Calculated properties

formula; symmetry; system; method; remark; result
amorphous In-Zn oxide (In:Zn = 1:1); -; "O atom (bonded to 2 In and 2 Zn; 3.23 Å from the defect) at an O vacancy with one H 4.2 Å away (charge +1; as H on metal; the missing O was bonded to 3 In and 1 Zn; the metals nearest to the vacant site are In at 2.0 Å, In at 2.3 Å, In at 2.5 Å, Zn at 2.6 Å and Zn at 2.6 Å)"; r2SCAN; "such values missed their lab check; a learned potential made the glass"; "quadrupole coupling C_Q of ¹⁷O -2.14 MHz; field-gradient asymmetry η 0.88"
wurtzite InN; -; manganese incorporated on the indium sublattice (Mn(In)); DD-RSH-CAM; "a further charge may be stable; a charge may not be stable; this method missed its lab check"; highest stable charge 2 e
pristine (111) facet of Ni; -; ordered monolayer of the phosphonic acid C8H19O3P (R-PO(OH)2 → RPO3* + H2, R = octyl), 3.21 molecules/nm², 1 per cell; r²SCAN+rVV10 on rev-vdW-DF2 geometries; not checked against measurements; "reaction energy per molecule (from the uncoated surface and the gas, negative if favourable) -1.91 eV; work function of the uncoated surface 5.01 eV"
4H-SiC; P63mc; Mg on Si's site next to a vacancy of C, in its lowest form at each charge; DD-r²SCAN; not checked against measurements; "relaxation volume (charge +1, Fermi level at the valence band top) 4.2 Å³; relaxation volume (charge +1, Fermi level at the conduction band bottom) 4.7 Å³; slope of the formation energy with tensile biaxial strain in the (001) plane (charge +1, Fermi level at the valence band top) -118 meV/%; slope of the formation energy with tensile strain under uniaxial stress along [100] (charge +1, Fermi level at the valence band top, minimum over orientations) -63 meV/%; slope of the formation energy with tensile strain under uniaxial stress along [100] (charge +1, Fermi level at the valence band top, maximum over orientations) -16 meV/%"
thermal ALD of Ni2Al3 on Al-terminated Ni2Al3(10-11) using Ni(CH2CHCH2)2, Al(CH3)2Cl and H2 in sequence; -; doses: 10 Pa for 2 s then 100 Pa for 10 s then 100 Pa for 10 s, with 5 s purges; a mean-field microkinetic model on rev-vdW-DF2 (worse than guessing on published processes); "this model missed its lab check; growth from the precursor alone may be false; the precursor already loosens a ligand as it lands; the model has no sink for the precursor's carbon, so any that stays limits growth; no growth of Ni2Al3, with solid C favoured; that may be false, as this functional puts deposition too far uphill"; "net Al growth per cycle (100 °C) 0.00 atoms/nm²; net Ni growth per cycle (100 °C) 0.0093 atoms/nm²"
initially bare tetragonal SrTiO3(001), SrO-ended, after replacing 5.0 O per nm² by S; -; 1.21 nm² slab cell; r²SCAN+rVV10; -; number of broken back bonds in the cell 0
amorphous In-Ga-Zn oxide (In:Ga:Zn = 3:2:1); -; "H atom (neighbours In at 1.84 Å (which has 5 O), In at 1.93 Å (5 O); nearest O at 2.47 and 2.53 Å) at interstitial H (charge -1; as H on metal; nearest metals In at 1.8 Å, In at 1.9 Å, Ga at 2.9 Å, Ga at 3.0 Å and Ga at 3.1 Å)"; LAK on r²SCAN geometries; "such values missed their lab check, which had only other elements; a learned potential made the glass; usually not the lowest form at this charge; includes a lasting rearrangement of the glass"; "quadrupole coupling C_Q of ²H 0.070 MHz; field-gradient asymmetry η 0.14"
hafnon (HfSiO4); -; hydrogen–lanthanum complex (H(i)–La(Hf)), charge +2, spin 1, about C1 symmetry, nucleus: O with 1 Si at 1.66 Å and 2 Hf at 2.19 to 2.29 Å, 2.25 Å from the atom with the most spin; r²SCAN on HSE06 geometries; the defect's images may have set the spin's place; "quadrupole coupling eQVzz/h of ¹⁷O 3.91 MHz; net spin on the atom (in its Voronoi cell) 0.333 electrons"
dissociation of adsorbed HI into adsorbed H and I on Rh(111) with 3.0 preadsorbed CH2CHCH2 per nm²; -; slab cell with a surface area of 1.01 nm²; harmonic transition-state theory on optB88-vdW//rev-vdW-DF2; "the same calculation in rev-vdW-DF2 missed its lab check on clean surfaces' barriers; any barrier to entering the layer is left out; the saddle is mainly another motion than the bond's breaking"; log10 of the reaction probability per collision from the gas (300 °C, if the layer doesn't block it) 0.0
first transition state in the aqueous cleavage of the Si-C bond of SiF3-CH2Si(OH)3 (a cluster model of SiC or SiCO) by HF; -; "3 further explicit waters, etchant at 1 mol/L, associative path; at this point: Si-F forms and H transfer"; ωB97M-V/SMD//B3LYP-D4; -; "Si-C Wiberg bond order (bond to the leaving group) 0.81; intrinsic atomic orbital charge on the central Si 1.98 e; intrinsic atomic orbital charge on the leaving C -1.20 e; Si-F Wiberg bond order (forming bond) 0.17"
monoclinic HfO2; -; vacancy–sulfur complex (V(O)–S(O)), charge +1, spin 1/2, on the O site with 3 Hf at a mean 2.08 Å and the O site with 3 Hf at a mean 2.08 Å, about C1 symmetry, nucleus: O with 4 Hf at 2.10 to 2.29 Å, 2.15 Å from the atom with the most spin; DD-PBE0 on HSE06 geometries; -; "isotropic ¹⁷O hyperfine coupling a -8.26 MHz; axial ¹⁷O hyperfine coupling b (A∥ = a + 2b) -4.04 MHz; quadrupole coupling eQVzz/h of ¹⁷O 0.80 MHz; net spin on the atom (in its Voronoi cell) 0.063 electrons"
bare hexagonal La2O3(0001); -; "F atom (bonded to 3 La of the surface; F-surface La 2.46 to 2.59 Å) of reacted XeF2 (split into Xe (on La) and 2 × F (on La)), coverage 0.83 per nm²"; HSE06 ΔSCF on r²SCAN+rVV10 geometries; "its lab check passed, but had no case like this; other products may be lower; a little less sure, as it converged slowly"; core-level F 1s binding energy (from the vacuum level of the adsorbate-free surface, calibrated to one measured line) 689.03 eV
β-Si3N4 (0001) surface without adsorbates; -; "F atom (bonded to Si; the lower in binding energy of 2 such) of intact adsorbed SiF4, θ = 0.67 nm⁻²"; PBEsol ΔSCF on r²SCAN+rVV10 geometries; "its lab check passed, but had no case like this; the surface is metastable, as it has a lower form; partly dissociated, with a bond stretched by over 18%; at best metastable, as a reacted form is lower"; core-level F 1s binding energy (from the vacuum level of the adsorbate-free surface, calibrated to one measured line) 692.91 eV
α-cristobalite SiO2(101) with 4.9 single silanols per nm²; -; "N atom (in C3H11AlNO3; bonded to 3 C and Al) of the adsorbed product of the step O-AlH2(NMe3)* + O3 → O-AlH(NMe3)(OOOH)* (earlier: AlH3(NMe3) binds at O-H and loses H as H2), coverage 0.61 per nm²"; HSE06 ΔSCF on r²SCAN+rVV10 geometries; "not checked against measurements; the product may have lower forms"; core-level N 1s binding-energy shift (relative to N bonded to 3 C and Al in gaseous AlH3(NMe3)) 0.40 eV
amorphous In-Ga-Zn oxide (In:Ga:Zn = 10:1:1); -; "O atom (of a hydroxyl; neighbours Zn at 2.14 Å (which has 4 O), In at 2.24 Å (6 O), In at 2.38 Å (6 O); H at 0.988 Å; 0.99 Å from the defect) at interstitial H (charge -1; as a hydroxyl; nearest metals In at 2.6 Å, In at 2.6 Å, In at 2.8 Å, In at 2.9 Å and Zn at 2.9 Å)"; r2SCAN; "such values missed their lab check; a learned potential made the glass; metals trap two of the electrons, and in HSE06 such forms are almost never as stable as charge +1; includes a lasting rearrangement of the glass"; "quadrupole coupling C_Q of ¹⁷O -5.42 MHz; field-gradient asymmetry η 0.27"
gas-phase reaction of (1,3-butadiene)(cyclopentadienyl)rhodium with HCl to form Rh(CH2CHCHCH2)Cl and cyclopentadiene; -; -; transition-state theory with Eckart tunneling on ωB97M-V//ωB97X-D3(BJ); "this method missed its lab check on rates; part of the path wasn't followed, so the barrier may be higher"; "log10 of the rate constant in cm³ molecule⁻¹ s⁻¹ (100 °C, high-pressure limit) -28.0; log10 of the rate constant in cm³ molecule⁻¹ s⁻¹ (200 °C, high-pressure limit) -24.9; log10 of the rate constant in cm³ molecule⁻¹ s⁻¹ (300 °C, high-pressure limit) -22.8; log10 of the rate constant in cm³ molecule⁻¹ s⁻¹ (400 °C, high-pressure limit) -21.3"
bare Si0.5Ge0.5(100), with buckled dimers (p(2×2)); -; "C atom (bonded to 3 H and N; one of 4 alike) of intact adsorbed SiMe2(NMe2)2, coverage 0.82 per nm²"; r²SCAN on r²SCAN+rVV10 geometries; "one random arrangement of the alloy; at best metastable, as a reacted form is lower"; "Bader charge of C (ground state) 0.39 e; Bader charge of C (with the core hole, counting its charge) -0.74 e; adsorbate's gain of Bader electrons with the core hole (which overstates the charge transfer) 0.14; range of the initial-state C 1s shifts over the like atoms (highest less lowest) 0.14 eV"
clean Si(100) surface with the p(2×2) buckled-dimer reconstruction; -; one impact of a neutral 25 eV Kr atom, θ_i = 0° from the normal, aim point 0.1 Å off the topmost Si, impact parameter b = 0.10 Å (top Si) and 1.82 Å (Si, 1.4 Å deep), T_slab = 0 K, at peak projectile force F_max; r²SCAN molecular dynamics; one trajectory, not a mean; "force on the projectile 18.7 eV/Å; distance from the projectile to the nearest Si atom 1.80 Å; depth of the projectile (below the host's highest atom, negative above it) -1.32 Å; kinetic energy of the projectile 13.31 eV"
amorphous oxide of In and Zn in the atomic ratio 2:1; -; "O atom (bonded to 3 In; 2.62 Å from the defect) at interstitial H (charge +1; as a hydroxyl; nearest metals Zn at 2.4 Å, In at 2.8 Å, In at 2.8 Å, In at 2.9 Å and In at 3.2 Å)"; r2SCAN; "not checked against measurements; a learned potential made the glass; without the cell's charged background, about 0.2 eV higher per unit of positive charge; with the core hole its sign may differ"; "initial-state O 1s binding-energy shift (relative to its element's mean in the defect-free film) -0.27 eV; initial-state O 1s binding-energy shift (relative to the same atom without the defect) -0.09 eV"
wurtzite GaN; P63mc; Mn on Ga's site next to P on N's site, charge +1, Cs but nearly C3v symmetry, atom: the defect's P, with 1 Mn and 3 Ga as neighbours; r2SCAN; -; "on-site force constant (stiffest axis, with all other atoms held) 19.2 eV/Å²; on-site force constant (middle axis, with all other atoms held) 17.9 eV/Å²; on-site force constant (softest axis, with all other atoms held) 17.8 eV/Å²"
adsorbed Hf monomer at a type-B step (triangular microfacet) on Al(111); -; -; transition-state theory on PBEsol with r²SCAN+rVV10's prefactor; "the same calculation in r2SCAN+rVV10 missed its lab check on barriers; the adatom is metastable, as it's lower once it enters or rearranges the surface; the prefactor is assumed, and may be tenfold off; only a scale, as the barrier is under 3 kT"; rate per path of hopping along the step's foot (400 °C) 1.1e+11 s⁻¹
pristine (111) facet of Au; -; ordered monolayer of the phosphonic acid C11H25O4P (R-PO(OH)2 → RPO3H* + ½ H2, R = 11-hydroxyundecyl), 3.43 molecules/nm², 1 per cell; r²SCAN+rVV10 on rev-vdW-DF2 geometries; "not checked against measurements; without the herringbone reconstruction"; "reaction energy per molecule (from the uncoated surface and the gas, negative if favourable) -1.46 eV; work function of the uncoated surface 5.26 eV"
one P atom on free-standing monolayer 1H-WS2 lacking two S atoms, one from each face and as near each other as possible; -; activated complex for permeation; HSE06-D3(BJ) on r²SCAN+rVV10 geometries; bonds of the sheet break open; "net spin moment 1 μB; calculated gap between the filled and empty levels at Γ (in a periodic sheet of 79 atoms) 0.76 eV"
aqueous Ga–Sb oxidation reaction between H2O2 and the Ga(OH)2(H2O)–SbH2 molecular cluster model of GaSb; -; explicit solvation by 3 extra waters, 1 molar etchant, oxidation in more than one elementary step; LC-ωPBE-D3(BJ)/SMD//B3LYP-D4; "this method missed its lab check; the change with temperature is unreliable; B3LYP-D4 and ωB97M-V disagree, so the saddle may be misplaced; the metal has fewer neighbors than in many solids, so may react far more easily than its film; the metal may hold too few waters; ωB97M-V's barriers on metals are below measured ones"; log10 of the Eyring rate per bond in s⁻¹ (80 °C, 1 mol/L of etchant) -7.9
5-atom Re cluster on the Ta(110) surface; -; no reaction with the surface; r²SCAN+rVV10; this method missed its lab check; energy of the heaped or upright form less the flat-lying form 2.21 eV
Ni(iPr-dad)2 adsorbed on Ni/Si-terminated NiSi(111) precovered with 7.8 Ni per nm²; -; 1.54 nm² cell, iPr-dad: 1,4-diisopropyl-1,4-diazabutadiene; RPBE//rev-vdW-DF2; the same calculation in rev-vdW-DF2 missed its lab check on clean surfaces; adsorption energy (negative if bound) -0.21 eV
monoclinic Ga2O3; -; cadmium incorporated on the gallium sublattice (Cd(Ga)), charge 0, spin 1/2, on the Ga site with 6 O at a mean 2.00 Å, about C1 symmetry, nucleus: O with 2 Ga at 1.80 to 1.81 Å and 1 Cd at 2.11 Å, 3.19 Å from the atom with the most spin; PBEsol on HSE06 geometries; -; "isotropic ¹⁷O hyperfine coupling a -4.74 MHz; axial ¹⁷O hyperfine coupling b (A∥ = a + 2b) -5.61 MHz; quadrupole coupling eQVzz/h of ¹⁷O 6.49 MHz; net spin on the atom (in its Voronoi cell) 0.033 electrons"
diamond-cubic Ge; Fd-3m; hydrogen–aluminum complex (H(i)–Al(Ge)), at the measured lattice, charge 0, Cs symmetry, local vibrational mode: the 3rd highest of 5; r2SCAN; the cell may be too small; "share of the mode's kinetic energy (on the defect's Al) 0.75; share of the mode's kinetic energy (on a Ge 2.41 Å from the defect's Al, the higher in share of 2 such) 0.11; share of the mode's kinetic energy (on a Ge 2.41 Å from the defect's Al, the lower in share of 2 such) 0.11; share of the mode's kinetic energy (on the defect's H) 0.02; angle of the motion from a ⟨110⟩ direction (for the defect's Al) 1 degrees"
amorphous In-Ga-Zn-O (In:Ga:Zn = 5:1:6); -; "metal with a share of the trapped electrons at interstitial H (charge -1; with two electrons trapped on metals)"; r2SCAN; "such values missed their lab check, which had only other elements; a learned potential made the glass; most sites may ionize in a larger cell; some sites aren't minima in HSE06; most sites include a lasting rearrangement of the glass; most sites are probably less stable than at charge +1"; "size of the quadrupole coupling C_Q of ¹¹⁵In (mean over 34 sites where that is In) 290 MHz; size of the quadrupole coupling C_Q of ¹¹⁵In (lowest of 34 sites where that is In) 73 MHz; size of the quadrupole coupling C_Q of ¹¹⁵In (highest of 34 sites where that is In) 528 MHz; scatter (1σ) of the size of the quadrupole coupling C_Q of ¹¹⁵In (over 34 sites where that is In) 87 MHz; size of the quadrupole coupling C_Q of ¹¹⁵In (mean over the 13 sites where it's bonded to 3 O) 301 MHz; size of the quadrupole coupling C_Q of ¹¹⁵In (mean over the 15 sites where it's bonded to 4 O) 287 MHz"
wurtzite AlN; P63mc; B on Al's site next to a vacancy of N, charge 0, spin 1/2, about Cs symmetry, nucleus: B with 3 N at 1.60 to 1.62 Å, part of the defect and with the most spin; DD-PBE0 on HSE06 geometries; -; "isotropic ¹¹B hyperfine coupling a 203 MHz; axial ¹¹B hyperfine coupling b (A∥ = a + 2b) 30.6 MHz; quadrupole coupling eQVzz/h of ¹¹B -0.14 MHz; net spin on the atom (in its Voronoi cell) 0.520 electrons"
amorphous In-Ga-Zn-O (In:Ga:Zn = 1:2:1); -; O atom (bonded to 3 Ga at 1.80 to 1.97 Å), non-defective cell, melt-quench realization 8; r²SCAN with semicore states; "such values missed their lab check; a learned potential made the glass"; quadrupole coupling C_Q of ¹⁷O 5.74 MHz
Si-O bond cleavage of the [SiF3-OAl(OH)3]⁻ cluster (model of Al silicate) by HF2⁻ (aq); -; 3 extra explicit H2O, [etchant] = 1 M, associative pathway; r²SCAN-D4/SMD//B3LYP-D4; "this method missed its lab check; the change with temperature is unreliable; continuum solvation is poor at so high a charge; another path, with a much lower barrier, may be taken instead; the metal has fewer neighbors than in many solids, so may react far more easily than its film; the metal may hold too few waters; forms with a further bridge, which can be much lower, were left out"; log10 of the Eyring rate per bond in s⁻¹ (80 °C, 1 mol/L of etchant) 7.5